First-principles data

We ran ωB97M-V with measured sublimation enthalpies on the reaction 2 Al(CH3)3(g) + WO2Cl2(g) → W(s) + 2 AlCl(g) + 2 CO(g) + 3 H2(g) + 4 CH3(g) (remark: this method missed its lab check) and found that its reaction enthalpy at 298 K is 10.80 eV.
When the reaction 1/3 [CuCl]3(g) + 1/2 chd(g) → Cu(s) + 1/2 C6H6(g) + HCl(g) (chd: 1,3-cyclohexadiene) is calculated with ωB97M(2) with measured sublimation enthalpies (remark: the same calculation in ωB97M-V missed its lab check), the reaction enthalpy at 298 K is -0.01 eV.